Relaxed structures from a DFT study of interstitial W in SiC (P63mc); 4H polytype

They can include metastable forms, forms that only their symmetry keeps from distorting, and reference structures, such as a clean host or a free molecule. Many lattices were held, and may come from another functional. Learned potentials proposed many of the starting structures, and made any amorphous part.

A supercell with the defect (80 C, 80 Si and 1 W atoms, charge +4), relaxed in r2SCAN:
161
Lattice="-6.1558 10.6622 0 7.6948 -2.6655 -10.0772 -12.3116 -5.3311 0" pbc="T T T"
Si -6.169 -5.296 -10.064
Si 0.012 -5.315 -10.071
Si -7.671 -2.695 -10.064
Si 4.588 -2.665 -10.068
Si -6.11 -0.027 -10.068
Si 1.526 2.64 -10.067
Si -4.597 2.666 -10.066
Si -1.549 2.656 -10.074
Si -3.091 5.324 -10.073
Si -7.607 2.715 -9.991
Si -0.095 5.276 -10.001
Si -4.719 -7.828 -9.923
Si -9.136 -0.174 -9.921
C -6.157 -5.326 -8.183
C -3.083 -5.346 -8.204
C -7.693 -2.667 -8.184
C -4.627 -2.663 -8.2
C -1.545 -2.67 -8.195
C 1.539 -2.666 -8.195
C 4.616 -2.667 -8.186
C -6.164 0.002 -8.193
C -3.082 0.002 -8.193
C -0.002 0.001 -8.194
C 3.08 0.002 -8.194
C -7.689 2.67 -8.156
C -4.616 2.665 -8.185
C -1.543 2.666 -8.188
C 1.538 2.667 -8.187
C -6.157 5.331 -8.189
C -3.08 5.328 -8.188
C -0.02 5.32 -8.151
C -9.223 -0.01 -8.121
C -10.778 2.679 -8.123
Si -6.157 -3.552 -7.55
Si -3.096 -3.556 -7.59
Si -0.001 -3.555 -7.581
Si -4.611 -0.891 -7.558
Si -1.545 -0.887 -7.583
Si 1.54 -0.887 -7.591
Si 4.613 -0.885 -7.562
Si -3.079 1.774 -7.556
Si -0.008 1.777 -7.573
Si 3.079 1.774 -7.562
Si -4.619 4.441 -7.555
Si -3.083 7.101 -7.573
Si -4.625 -6.187 -7.52
Si -7.666 -0.91 -7.517
Si -9.221 1.785 -7.526
Si -6.139 1.774 -7.538
Si -1.561 4.429 -7.534
Si 1.52 4.429 -7.535
Si -7.69 4.458 -7.542
Si -0.023 7.098 -7.535
C -7.693 -6.221 -5.664
C -6.166 -3.556 -5.661
C -3.124 -3.58 -5.71
C -9.236 -3.55 -5.664
C -10.771 -0.874 -5.663
C -4.618 -0.889 -5.666
C -1.546 -0.893 -5.679
C 1.545 -0.883 -5.687
C -12.301 1.769 -5.664
C -9.227 1.782 -5.655
C -6.152 1.776 -5.656
C -3.078 1.776 -5.662
C -0.002 1.791 -5.673
C -7.697 4.449 -5.657
C -4.619 4.443 -5.662
C -6.162 7.107 -5.677
C -3.068 7.102 -5.672
C -7.688 -0.89 -5.644
C -10.778 4.443 -5.647
C -1.544 4.44 -5.649
Si -1.606 -2.703 -5.16
Si 0.004 0.014 -5.134
Si 3.083 0.004 -5.083
Si 1.543 2.691 -5.085
Si -4.602 7.996 -5.132
Si -1.516 7.988 -5.086
Si -6.156 -5.325 -5.035
Si -7.692 -2.666 -5.034
Si -4.634 -2.665 -5.047
Si -9.225 0.007 -5.033
Si -6.149 0.003 -5.029
Si -3.086 0.004 -5.048
Si -10.765 2.665 -5.034
Si -7.686 2.67 -5.032
Si -4.615 2.665 -5.038
Si -1.549 2.666 -5.041
Si -9.24 5.324 -5.036
Si -6.153 5.325 -5.044
Si -3.082 5.322 -5.041
Si -0.002 5.328 -5.037
C -4.632 -2.668 -3.156
C -10.765 -2.57 -3.193
C -12.303 0.003 -3.153
C -9.222 0.018 -3.151
C -3.068 -0.002 -3.15
C 0.021 0.024 -3.166
C -13.761 2.624 -3.193
C -10.754 2.661 -3.151
C -9.242 5.321 -3.15
C -7.821 7.924 -3.249
C -4.581 8.002 -3.165
C -9.235 -5.332 -3.15
C -7.699 -2.666 -3.146
Si -0.152 -1.866 -3.139
C -6.15 0.001 -3.146
C -7.684 2.673 -3.149
C -4.611 2.667 -3.149
C -1.534 2.666 -3.149
C -12.313 5.329 -3.147
C -6.15 5.342 -3.149
C -3.073 5.334 -3.149
Si -10.727 -4.26 -2.641
Si -15.202 3.503 -2.643
Si -7.665 -4.425 -2.503
Si -6.157 -1.772 -2.519
Si -3.119 -1.771 -2.527
Si -12.328 -1.749 -2.522
Si -9.203 -1.736 -2.521
Si -13.832 0.859 -2.522
Si -10.762 0.892 -2.517
Si -7.682 0.9 -2.518
Si -4.62 0.893 -2.518
Si -1.567 0.911 -2.51
Si -9.223 3.548 -2.519
Si -6.149 3.549 -2.518
Si -12.258 3.559 -2.52
Si -3.081 3.55 -2.519
Si -10.771 6.221 -2.517
Si -7.709 6.182 -2.525
Si -4.608 6.183 -2.509
W -4.924 9.59 -1.542
C -10.75 -4.453 -0.63
C -12.314 -1.777 -0.631
C -9.231 -1.782 -0.632
C -6.151 -1.773 -0.626
C -13.852 0.885 -0.632
C -10.771 0.889 -0.626
C -7.695 0.887 -0.626
C -4.62 0.89 -0.626
C -1.568 0.915 -0.618
C -6.157 3.549 -0.626
C -15.383 3.579 -0.625
C -12.313 3.557 -0.63
C -9.232 3.555 -0.627
C -3.081 3.552 -0.627
C -13.828 6.232 -0.618
C -10.768 6.22 -0.625
C -7.688 6.222 -0.63
C -4.608 6.179 -0.617
C -9.23 8.887 -0.63
C -6.209 8.857 -0.405
Si -10.773 -2.618 0.001
Si -12.303 0.008 -0.001
Si -9.232 0.007 -0.004
Si -6.159 0.002 -0.006
Si -10.765 2.663 0.001
Si -7.698 2.661 -0.006
Si -4.621 2.664 -0.002
